Formula & Case & Theory & Remark & Result \\
\hline
bare TiN(100) surface & reaction CH3O3S* + H2 → MeSO3H + H* at a full inhibitor layer of methanesulfonic acid (bound by MeSO3H → CH3SO3* + ½ H2; 5.6 per nm²), at a gas pressure of 10 Pa, in a 1.78 nm² simulation cell & transition-state theory on optB88-vdW//r²SCAN+rVV10 & r2SCAN+rVV10 missed its lab check on layers' densities and losses & Arrhenius activation energy of the reaction from the adsorbed state at 250 °C 2.66 eV; log10 of the first-order rate constant for reaction of the adsorbed species, in s⁻¹, at 250 °C -15.3; log10 of the rate constant of the reverse reaction in s⁻¹ at 250 °C 9.4; Arrhenius activation energy for product desorption into the gas phase at 250 °C 1.10 eV; 250 °C desorption rate constant of the gaseous product, as log10(k/s⁻¹) 9.3; log10 of the reaction probability per surface collision at 250 °C -28.3 \\
wz-CoO(0001) with 5.7 bridging OH nm⁻², as a model of the native oxide on cobalt & reaction [C6H6N]* + MoO2Cl2 → Cl* + [C6H6N]MoO2Cl at a full inhibitor layer of aniline (bound by aniline + OH* → C6H6N* + H2O; 3.6 per nm²), less one molecule per cell,, at a gas pressure of 10 Pa, in a 1.40 nm² simulation cell & transition-state theory on HSE06-D3(BJ)//r²SCAN+rVV10 & not checked against measurements; an unconfirmed saddle; with estimated vibrations & Arrhenius activation energy of the reaction from the adsorbed state at 400 °C 0.65 eV; log10 of the first-order rate constant for reaction of the adsorbed species, in s⁻¹, at 400 °C 8.3; log10 of the rate constant of the reverse reaction in s⁻¹ at 400 °C 10.3; log10 of the reaction probability per surface collision at 400 °C 0.0 \\
bare W(110) & reaction MoOCl4 → MoOCl3* + Cl* at a full inhibitor layer of aniline (bound by aniline → C6H6N* + ½ H2; 2.7 per nm²), 1.48 nm² cell, gas at 10 Pa & transition-state theory on rev-vdW-DF2//r²SCAN+rVV10 & not checked against measurements; with estimated vibrations & Arrhenius activation energy of the reaction from the adsorbed state at 400 °C 2.67 eV; log10 of the first-order rate constant for reaction of the adsorbed species, in s⁻¹, at 400 °C -6.8; log10 of the rate constant of the reverse reaction in s⁻¹ at 400 °C -10.1; log10 of the reaction probability per surface collision at 400 °C -4.7 \\
amorphous SiO2 surface bearing 4.1 OH groups per nm² & reaction [C6H5O]* + Ru(tmm)(CO)3 → [C6H5O]Ru(tmm)(CO)2* + CO (Ru(tmm)(CO)3 = tricarbonyl(trimethylenemethane)ruthenium) at a full inhibitor layer of phenol (bound by phenol + OH* → C6H5O* + H2O; 4.1 per nm²), less one molecule per cell,, at a gas pressure of 10 Pa, in a 1.45 nm² simulation cell & transition-state theory on ωB97M-V//r²SCAN+rVV10 & not checked against measurements; from a constrained structure, not a true saddle; one patch of a glass that a learned potential made; the slab has a lower form; with estimated vibrations & Arrhenius activation energy of the reaction from the adsorbed state at 250 °C 2.22 eV; log10 of the first-order rate constant for reaction of the adsorbed species, in s⁻¹, at 250 °C -9.4; log10 of the rate constant of the reverse reaction in s⁻¹ at 250 °C 9.7; log10 of the reaction probability per surface collision at 250 °C -21.2 \\
hydroxylated m-ZrO2(-111) with 4.5 × 10¹⁴ bridging OH/cm² & reaction C2H5O* + H2 → EtOH + H* at a full inhibitor layer of ethanol (bound by EtOH + OH* → C2H5O* + H2O; 4.5 per nm²), at a gas pressure of 10 Pa, in a 1.33 nm² simulation cell & transition-state theory on optB88-vdW//r²SCAN+rVV10 & r2SCAN+rVV10 missed its lab check on layers' densities and losses & Arrhenius activation energy of the reaction from the adsorbed state at 250 °C 1.40 eV; log10 of the first-order rate constant for reaction of the adsorbed species, in s⁻¹, at 250 °C -2.5; log10 of the rate constant of the reverse reaction in s⁻¹ at 250 °C 10.1; Arrhenius activation energy for product desorption into the gas phase at 250 °C 1.02 eV; 250 °C desorption rate constant of the gaseous product, as log10(k/s⁻¹) 7.0; log10 of the reaction probability per surface collision at 250 °C -18.7 \\
hydroxylated monoclinic HfO2(-111) surface with 2.3 terminal and 2.3 bridging OH groups per nm² & reaction O-H* + Hf(NEtMe)4 → O-Hf(NEtMe)3* + HNEtMe (Hf(NEtMe)4 = tetrakis(ethylmethylamido)hafnium), at a gas pressure of 10 Pa, in a 1.31 nm² simulation cell & transition-state theory on r²SCAN+rVV10 & this method missed its lab check on sticking probabilities & Arrhenius activation energy of the reaction from the adsorbed state at 250 °C 0.13 eV; log10 of the attempt frequency for reaction from the adsorbed state in s⁻¹ at 250 °C 12.2; log10 of the first-order rate constant for reaction of the adsorbed species, in s⁻¹, at 250 °C 11.0; log10 of the rate constant of the reverse reaction in s⁻¹ at 250 °C 4.7; log10 of the reaction probability per surface collision at 250 °C 0.0 \\
amorphous MoO3 with 4.1 OH per nm² (a model of molybdenum's native oxide), carrying the product of Ru(dmbd)(CO)3 → Ru(dmbd)(CO)2* + CO & reaction Ru(dmbd)(CO)2* + H2 → RuH(dmbd)(CO)2* + H* (with that H on an atom that held the fragment), at a gas pressure of 10 Pa, in a 1.46 nm² simulation cell & transition-state theory on optB88-vdW//r²SCAN+rVV10 & not checked against measurements; from a constrained structure, not a true saddle; its electronic state is in doubt; one patch of a glass that a learned potential made; the adsorbed and transition states count from slightly different forms of the surface; the precursor's own reaction is doubtful; the reference surface relaxed to a lower form; with estimated vibrations & Arrhenius activation energy of the reaction from the adsorbed state at 250 °C 0.66 eV; log10 of the first-order rate constant for reaction of the adsorbed species, in s⁻¹, at 250 °C 7.1 \\
hydroxylated wurtzite ZnO(0001) (5.6 bridging OH/nm²) & reaction [C4H9S]* + MoO2Cl2 → Cl* + [C4H9S]MoO2Cl at a full inhibitor layer of butanethiol (bound by BuSH + OH* → C4H9S* + H2O; 5.5 per nm²), less one molecule per cell,, at a gas pressure of 10 Pa, in a 1.44 nm² simulation cell & transition-state theory on HSE06-D3(BJ)//r²SCAN+rVV10 & not checked against measurements; from a constrained structure, not a true saddle; the polar slab has an unscreened field; the top may be a constrained point on the way into the layer; with estimated vibrations & Arrhenius activation energy of the reaction from the adsorbed state at 400 °C 0.66 eV; log10 of the first-order rate constant for reaction of the adsorbed species, in s⁻¹, at 400 °C 6.2; log10 of the reaction probability per surface collision at 400 °C -7.9 \\
(OH + H)/Si(100)-(2×1) (1 OH and 1 H per dimer, all OH on the same side of the row) & reaction O-H* + Ru(dmbd)(CO)3 → O-Ru(CO)3(dmbd·H)* (Ru(dmbd)(CO)3 = tricarbonyl(2,3-dimethylbutadiene)ruthenium), at a gas pressure of 10 Pa, in a 1.18 nm² simulation cell & transition-state theory on r²SCAN+rVV10 & this method missed its lab check on sticking probabilities; the saddle may be that of another motion & Arrhenius activation energy of the reaction from the adsorbed state at 250 °C 1.34 eV; log10 of the attempt frequency for reaction from the adsorbed state in s⁻¹ at 250 °C 12.5; log10 of the first-order rate constant for reaction of the adsorbed species, in s⁻¹, at 250 °C -0.4; log10 of the rate constant of the reverse reaction in s⁻¹ at 250 °C 3.0; log10 of the forward turnover frequency in s⁻¹ at 250 °C, neglecting the reverse reaction -8.7 \\
molybdenum (110) surface with an ordered (2×1) oxygen adlayer in three-fold hollows at half-monolayer coverage & reaction Ru(EtCp)2 → C14H17Ru* + H* (by C-H scission, on the surface's metal atoms; Ru(EtCp)2 = bis(ethylcyclopentadienyl)ruthenium) at a full inhibitor layer of aniline (bound by aniline → C6H6N* + ½ H2; 3.9 per nm²), less one molecule per cell,, at a gas pressure of 10 Pa, in a 1.82 nm² simulation cell & transition-state theory on rev-vdW-DF2//r²SCAN+rVV10 & not checked against measurements; with estimated vibrations & Arrhenius activation energy of the reaction from the adsorbed state at 250 °C 1.34 eV; log10 of the first-order rate constant for reaction of the adsorbed species, in s⁻¹, at 250 °C 0.6; log10 of the rate constant of the reverse reaction in s⁻¹ at 250 °C 6.5; log10 of the reaction probability per surface collision at 250 °C -12.8 \\
4H-SiC(0001) slab with every top-layer silicon atom terminated by one hydrogen atom & reaction Si-H* + Hf(MeCp)2Me(OMe) → Si-Hf(MeCp)2(OMe)* + CH4 (Hf(MeCp)2Me(OMe) = methoxo(methyl)bis(methylcyclopentadienyl)hafnium), at a gas pressure of 10 Pa, in a 0.98 nm² simulation cell & transition-state theory on r²SCAN+rVV10 & this method missed its lab check on sticking probabilities; a lower path may exist; on the hexagonally stacked one of this polytype's two terraces & Arrhenius activation energy of the reaction from the adsorbed state at 250 °C 2.39 eV; log10 of the attempt frequency for reaction from the adsorbed state in s⁻¹ at 250 °C 11.7; log10 of the first-order rate constant for reaction of the adsorbed species, in s⁻¹, at 250 °C -11.3; log10 of the rate constant of the reverse reaction in s⁻¹ at 250 °C -3.2; log10 of the reaction probability per surface collision at 250 °C -24.5 \\
a-Si3N4 surface bearing 4.3 NH2 groups and 4.3 NH groups per nm² & reaction [C8H18O3P]* + Ru(tmm)(CO)3 → [C8H18O3P]Ru(tmm)(CO)2* + CO (Ru(tmm)(CO)3 = tricarbonyl(trimethylenemethane)ruthenium) at a full inhibitor layer of octylphosphonic acid (bound by OctPO3H2 + NH2* → PC8H18O3* + NH3; 4.3 per nm²), less one molecule per cell,, at a gas pressure of 10 Pa, in a 1.16 nm² simulation cell & transition-state theory on r²SCAN+rVV10 & not checked against measurements; a lower path may exist; a structure isn't fully relaxed; energies may be too low, as the slab itself rearranged; from a constrained structure, not a true saddle; its edge-sharing tetrahedra may be unusually reactive; one patch of a glass that a learned potential made; the reference layer relaxed to a lower form; the slab has a lower form; with estimated vibrations & Arrhenius activation energy of the reaction from the adsorbed state at 250 °C 5.14 eV; log10 of the attempt frequency for reaction from the adsorbed state in s⁻¹ at 250 °C 13.5; log10 of the first-order rate constant for reaction of the adsorbed species, in s⁻¹, at 250 °C -36.1; log10 of the reaction probability per surface collision at 250 °C -48.0 \\
amorphous Ta2O5 with 4.7 OH per nm² & reaction O-H* + MoCp2H2 → O-MoH(C5H5)2* + H2 (MoCp2H2 = bis(cyclopentadienyl)dihydridomolybdenum), 1.27 nm² cell, gas at 10 Pa & transition-state theory on optB88-vdW//r²SCAN+rVV10 & r2SCAN+rVV10 missed its lab check on sticking probabilities; a lower path may exist; a structure isn't fully relaxed; one patch of a glass that a learned potential made; the slab has a lower form & Arrhenius activation energy of the reaction from the adsorbed state at 250 °C 1.30 eV; log10 of the first-order rate constant for reaction of the adsorbed species, in s⁻¹, at 250 °C 0.4; log10 of the rate constant of the reverse reaction in s⁻¹ at 250 °C -1.0; log10 of the reaction probability per surface collision at 250 °C -4.5 \\
bare Cu(111) & reaction HfCl4 → HfCl3* + Cl* at a full inhibitor layer of ethanol (bound by EtOH → C2H5O* + ½ H2; 4.7 per nm²), 1.48 nm² cell, gas at 10 Pa & transition-state theory on r²SCAN+rVV10 & not checked against measurements; an inhibitor lifts off the surface, over an unknown barrier; from a constrained structure, not a true saddle; includes a rearrangement of the surface; the inhibitors move aside, over an unknown barrier; the top may be a constrained point on the way into the layer; with estimated vibrations & Arrhenius activation energy of the reaction from the adsorbed state at 250 °C 0.28 eV; log10 of the attempt frequency for reaction from the adsorbed state in s⁻¹ at 250 °C 13.1; log10 of the first-order rate constant for reaction of the adsorbed species, in s⁻¹, at 250 °C 10.4; log10 of the rate constant of the reverse reaction in s⁻¹ at 250 °C -11.6; log10 of the reaction probability per surface collision at 250 °C -3.6 \\
amorphous WO3 with 4.1 × 10¹⁴ OH/cm² (model of W native oxide) & reaction O-H* + Si(nPr)(OMe)3 → O-Si(nPr)(OMe)2* + MeOH (Si(nPr)(OMe)3 = trimethoxy(propyl)silane), at a gas pressure of 10 Pa, in a 1.46 nm² simulation cell & transition-state theory on optB88-vdW//r²SCAN+rVV10 & r2SCAN+rVV10 missed its lab check on sticking probabilities; a higher saddle may lie on the way; an approximate top, which may be no true saddle; one patch of a glass that a learned potential made; with estimated vibrations & Arrhenius activation energy of the reaction from the adsorbed state at 250 °C 0.78 eV; log10 of the first-order rate constant for reaction of the adsorbed species, in s⁻¹, at 250 °C 3.7; log10 of the rate constant of the reverse reaction in s⁻¹ at 250 °C -0.1; log10 of the reaction probability per surface collision at 250 °C -3.6 \\
OH-terminated amorphous TiO2 (4.1 groups/nm²) bearing O-Ru(PhEt)(Et-chd·H)* formed from Ru(PhEt)(Et-chd) and O-H* & reaction Ru(PhEt)(Et-chd·H)* + H2 → Ru(Et-chd·H)(H2)* + PhEt (with the co-reactant's H-H bond parted), at a gas pressure of 10 Pa, in a 1.46 nm² simulation cell & transition-state theory on HSE06-D3(BJ)//r²SCAN+rVV10 & not checked against measurements; a lower path may exist; an approximate top, which may be no true saddle; one patch of a glass that a learned potential made; the precursor's own reaction is doubtful & Arrhenius activation energy of the reaction from the adsorbed state at 250 °C 1.24 eV; log10 of the first-order rate constant for reaction of the adsorbed species, in s⁻¹, at 250 °C -0.1; log10 of the reaction probability per surface collision at 250 °C -12.4 \\
bare Ru(0001) surface & reaction [C4H7O]* + HfCp2Me2 → Me* + [C4H7O]Hf(C5H5)2Me* (HfCp2Me2 = bis(cyclopentadienyl)dimethylhafnium) at a full inhibitor layer of butanal (bound by butanal → C4H7O* + ½ H2; 3.8 per nm²), at a gas pressure of 10 Pa, in a 1.57 nm² simulation cell & transition-state theory on r²SCAN+rVV10 & not checked against measurements; with estimated vibrations & Arrhenius activation energy of the reaction from the adsorbed state at 250 °C 0.63 eV; log10 of the attempt frequency for reaction from the adsorbed state in s⁻¹ at 250 °C 10.6; log10 of the first-order rate constant for reaction of the adsorbed species, in s⁻¹, at 250 °C 4.5; log10 of the rate constant of the reverse reaction in s⁻¹ at 250 °C 2.3; log10 of the forward turnover frequency in s⁻¹ at 250 °C, neglecting the reverse reaction -3.3 \\
GaN(0001) with 3/4 ML OH and 1/4 ML H2O on the top-layer Ga atoms & reaction O-H* + MoCl5 → O-MoCl4* + HCl, at a gas pressure of 10 Pa, in a 1.05 nm² simulation cell & transition-state theory on optB88-vdW//r²SCAN+rVV10 & r2SCAN+rVV10 missed its lab check on sticking probabilities; a higher saddle may lie on the way; a lower, reacted state exists; includes a surface proton's move; other bonds change too; the polar slab has an unscreened field; the slab has a lower form & Arrhenius activation energy of the reaction from the adsorbed state at 250 °C 1.10 eV; log10 of the first-order rate constant for reaction of the adsorbed species, in s⁻¹, at 250 °C 1.9 \\
hydroxylated rutile SnO2(110), with 4.7 terminal OH and 4.7 bridging OH per nm² & reaction O-H* + MoCl5 → O-MoCl4* + HCl, at a gas pressure of 10 Pa, in a 1.29 nm² simulation cell & transition-state theory on rev-vdW-DF2//r²SCAN+rVV10 & this method missed its lab check on sticking probabilities; includes a surface proton's move; other bonds change too; sensitive to the slab's thickness; the saddle may be that of another motion & Arrhenius activation energy of the reaction from the adsorbed state at 250 °C 0.70 eV; log10 of the first-order rate constant for reaction of the adsorbed species, in s⁻¹, at 250 °C 6.5 \\
bare Ir(111) surface & reaction Hf(NMe2)4 → C8H23HfN4* + H* (by C-H scission; Hf(NMe2)4 = tetrakis(dimethylamido)hafnium) at a full inhibitor layer of aniline (bound by aniline → aniline*; 1.3 per nm²), less one molecule per cell,, at a gas pressure of 10 Pa, in a 1.59 nm² simulation cell & transition-state theory on rev-vdW-DF2//r²SCAN+rVV10 & not checked against measurements; with estimated vibrations & Arrhenius activation energy of the reaction from the adsorbed state at 250 °C 0.54 eV; log10 of the first-order rate constant for reaction of the adsorbed species, in s⁻¹, at 250 °C 7.9; log10 of the rate constant of the reverse reaction in s⁻¹ at 250 °C 4.8; log10 of the reaction probability per surface collision at 250 °C 0.0 \\
bare CoSi2(111), ending in a Si-Co-Si trilayer & reaction Hf(NMe2)4 → C8H23HfN4* + H* (by C-H scission; Hf(NMe2)4 = tetrakis(dimethylamido)hafnium) at a full inhibitor layer of butanethiol (bound by BuSH → C4H9S* + H*; 3.6 per nm²), less one molecule per cell,, 1.10 nm² cell, gas at 10 Pa & transition-state theory on optB88-vdW//r²SCAN+rVV10 & not checked against measurements; with estimated vibrations & Arrhenius activation energy of the reaction from the adsorbed state at 250 °C 1.52 eV; log10 of the first-order rate constant for reaction of the adsorbed species, in s⁻¹, at 250 °C -8.1; log10 of the reaction probability per surface collision at 250 °C -15.0 \\